## Cu self-diffusion along the Σ13 (431)[-111] symmetric tilt grain boundary in fcc Cu
RPBE results
remark: the same calculation in r2SCAN missed its lab check
total activation energy for diffusion along [-111]: 0.96 eV
total activation energy for diffusion along [2-57]: 0.96 eV
activation energy difference relative to bulk diffusion, along the easiest direction: -0.73 eV

## F diffusion along the Σ3 (111)[1-10] symmetric tilt grain boundary in bcc Mo
DFT (r2SCAN) results
remark: this method missed its lab check
total activation energy for diffusion along [1-10]: 0.81 eV
total activation energy for diffusion along [11-2]: 0.81 eV
activation energy difference relative to bulk diffusion, along the easiest direction: 0.24 eV
activation energy in the easiest direction minus the bulk value, plus the segregation energy: -2.19 eV

## self-diffusion along the (310)[001] Σ5 symmetric tilt grain boundary of fcc Rh
DFT (r2SCAN) results
remark: this method missed its lab check
total activation energy for diffusion along [001]: 1.37 eV
total activation energy for diffusion along [1-30]: 1.32 eV
activation energy difference relative to bulk diffusion, along the easiest direction: -2.38 eV

## Ni diffusion along the fcc Al Σ3[1-10](111) STGB
DFT (r2SCAN) results
remark: this method missed its lab check
total activation energy for diffusion along [1-10]: 1.67 eV
total activation energy for diffusion along [11-2]: 1.67 eV
activation energy difference relative to bulk diffusion, along the easiest direction: -0.08 eV
activation energy in the easiest direction minus the bulk value, plus the segregation energy: -0.07 eV

## Ir self-diffusion in bulk Ir
DFT (r2SCAN) results
remark: this method missed its lab check
Q = E_f + Em (E_f = 0 if no defect must form): 4.33 eV

## Ru self-diffusion in bulk hcp Ru
DFT-PBEsol results
remark: the same calculation in r2SCAN missed its lab check
Q = E_f + Em (E_f = 0 if no defect must form): 5.57 eV

## W self-diffusion along the Σ3 (110) twist grain boundary in bcc W
DFT (r2SCAN) results
remark: this method missed its lab check
total activation energy for diffusion along [1-12]: 4.74 eV
total activation energy for diffusion along [1-1-1]: 4.48 eV
activation energy difference relative to bulk diffusion, along the easiest direction: -1.01 eV

## Se migration along the Σ5 (210)[001] symmetric tilt grain boundary in fcc Ag
DFT-PBEsol results
remark: the same calculation in r2SCAN missed its lab check; may depend on the cell's width
total activation energy for diffusion along [001]: 0.62 eV
total activation energy for diffusion along [1-20]: 0.81 eV
activation energy difference relative to bulk diffusion, along the easiest direction: -0.85 eV
activation energy in the easiest direction minus the bulk value, plus the segregation energy: -1.35 eV